Computed values

According to PBEsol, ordered GaP₀.₈Sb₀.₂ in I4̄ has a lowest optical phonon at the zone centre (negative if imaginary) of 89.85 cm⁻¹. According to PBEsol, K4H3F in I4/mmm has a lowest optical phonon at the zone centre (negative if imaginary) of 88.85 cm⁻¹, a mean electronic relative permittivity of 2.618, a long-wavelength refractive index (mean over directions) of 1.618 and a birefringence (extraordinary less ordinary index) of -0.003. According to PET-OMAD-S (machine-learned potential), ordered Hf₀.₅Zr₀.₅Ge in Pmc2₁ has a lowest optical phonon at the zone centre (negative if imaginary) of 92.16 cm⁻¹. According to PBEsol, BaAuBiSe₃ in P2₁/m has a lowest optical phonon at the zone centre (negative if imaginary) of -34.99 cm⁻¹. At the PBEsol level, La₆SbTe₃S₂ in C2/m shows a lowest optical phonon at the zone centre (negative if imaginary) of 60.22 cm⁻¹. According to PET-MAD-S 1.6 (machine-learned potential), Nb4VGe3 in I4/mcm has a lowest optical phonon at the zone centre (negative if imaginary) of 103.8 cm⁻¹. At the PET-OMAD-S (machine-learned potential) level, Ti₅In₂Sb in I4/mmm shows a lowest optical phonon at the zone centre (negative if imaginary) of 97.54 cm⁻¹. At the PET-OMat-S (machine-learned potential) level, CaMgS₂ in Cmcm shows a lowest optical phonon at the zone centre (negative if imaginary) of -33.38 cm⁻¹. At the PBEsol level, CsTl2NbTe4 in I-42m shows a lowest optical phonon at the zone centre (negative if imaginary) of 17.19 cm⁻¹. According to MACE-MPA-0 (machine-learned potential), NiAg₂Zn₅ in I4/mmm (remark: doubtful: it relaxed to a cell whose proportions differ from the given one's by over 8%) has a lowest optical phonon at the zone centre (negative if imaginary) of 67.72 cm⁻¹. According to EAM (force field), NiCu₅Al₆ in Cmmm (remark: doubtful: it relaxed to a cell whose proportions differ from the given one's by over 8%) has a lowest optical phonon at the zone centre (negative if imaginary) of -59.30 cm⁻¹. According to Stillinger-Weber (force field), Cd2HgSe2Te in Cm has a lowest optical phonon at the zone centre (negative if imaginary) of 63.21 cm⁻¹.